[r²SCAN+rVV10] bare Si(100), with buckled dimers (p(2×2)), surface Si atom (bonded to 3 Si, and to C of the adsorbate; 0.5 Å below the adsorbate-free surface's top heavy atom) beside reacted CF3COOH (split into C2F3O2 (on Si) and H (on Si)), coverage 0.85 per nm² (remark: other products may be lower): shortest Si–Si bond = 2.29 Å, largest bonded Si–Si distance = 2.33 Å, interatomic distance of the Si-C bond (substrate to adsorbate) = 2.02 Å
[r²SCAN+rVV10//rev-vdW-DF2] CH3CH2OH* dissociation to CH2CH2OH* + H* on F/Ir(111) with 11.6 F atoms/nm², surface cell area 1.03 nm² (remark: the same calculation in rev-vdW-DF2 missed its lab check on clean surfaces' barriers): activation energy from the adsorbed reactant = 0.45 eV, reverse activation barrier from the separately adsorbed products = 0.63 eV, E_TS(covered) − E_TS(clean), both relative to the gas phase = -1.64 eV
[DD-RSH-CAM] ZrSiO4 (space group I41/amd), Ti on Zr's site (remark: this method missed its lab check on levels): emission FWHM at 300 K for hole capture in charge state -1 = 0.74 eV
[DFT-LDA] polar orthorhombic (Pca21) ZrO2 with Al on 6.25% of the cation sites and compensating vacancies on 1.56% of the O sites, (111) film at +2% biaxial strain, one quasi-random Zr30Al2O63 cell, lowest unconstrained path found for polarization reversal in 32 formula units (remark: not checked against measurements; the polar phase is strongly distorted): polarisation switching barrier = 55.0 meV per formula unit
[r²SCAN+rVV10] O at the coincidence interface between Cu(111) and bilayer graphene, most stable site, one solute atom per 0.66 nm², matched at 12:13 surface cells, rotated by 16.1°, graphene strained by -1.5% and -1.5% (remark: an idealized interface, with no sites tried inside the graphene): r_min(O–Cu) measured from the solute = 1.85 Å, r_min(O–C) measured from the solute = 2.47 Å, Bader charge of the O solute = -1.04 e, Voronoi atomic volume of segregated O = 11.7 Å3
[DFT-LDA] Be,O-codoped wurtzite Al0.75Sc0.25N with 8.33% of the cation sites occupied by Be and 8.33% of the anion sites by O, fully relaxed Al32Sc12Be4N44O4 supercell, one special quasi-random structure: open-circuit longitudinal sound velocity along the c axis = 8.96 km s⁻¹
[DFT (r2SCAN)] In-Ga-Zn oxide (amorphous, 2:1:1 metal atomic ratio), Ga atom (bonded to 5 O; to 4 O without the defect; 3.75 Å from the defect) at an O vacancy (charge +2; the missing O was bonded to 2 In and 1 Ga; nearest metals In at 2.2 Å, Ga at 2.9 Å, Zn at 3.2 Å, In at 3.4 Å and Ga at 3.8 Å) (remark: such values missed their lab check; a learned potential made the glass; the sign means little, as η is near 1): ⁷¹Ga quadrupolar coupling constant C_Q = -16.2 MHz, EFG asymmetry parameter η = 0.90
[r²SCAN+rVV10] a-Al2O3 with a surface OH coverage of 7.2 per nm², reaction O-H* + MoO2Br2 → O-MoO2Br* + HBr at a full inhibitor layer of aniline (bound by aniline + OH* → C6H6N* + H2O; 4.5 per nm²), less one molecule per cell,, 1.11 nm² supercell (remark: not checked against measurements; one patch of a glass that a learned potential made; the slab has a lower form): overall reaction energy, separated reactants to separated products = 0.68 eV
[DFT (PBEsol)] TiSi2 (space group Fddd), C54 structure, axes b < a < c, in tension along [011], other stresses relaxed (remark: the same calculation in r2SCAN missed its lab check; in r2SCAN an instability sets in before the peak): tensile σ_ideal (first true-stress peak) = 28.3 GPa
[harmonic transition-state theory on RPBE//rev-vdW-DF2] the reaction HCOOH* → COOH* + H* on Ru(0001) precovered with 9.8 CO per nm², 1.02 nm² cell (remark: any barrier to entering the layer is left out): log10(s_r) at 300 °C, with s_r the reactive sticking coefficient without blocking by the layer = -15.3
[DFT-LDA] Pca2₁ HfO2 with 3.12% Ba on cation sites, compensated by vacancies on 1.56% of O sites, Hf31BaO63 SQS supercell, one configuration, matched to the polar phase's (111) plane at +3% biaxial strain, own lowest-energy orientation (remark: not checked against measurements): energy referenced to the polar Pca21 film = 0.0 meV per formula unit
[ωB97M-V//ωB97X-D3(BJ)] gaseous SH(NMe2), name: (dimethylamido)hydridosulfur (remark: not checked against measurements): IE_v = 9.10 eV, ionization energy (adiabatic) = 7.78 eV, AEA (anion consists of loosely bound fragments) = 0.12 eV, negative-ion vertical detachment energy (ion made up of loosely held fragments) = 2.71 eV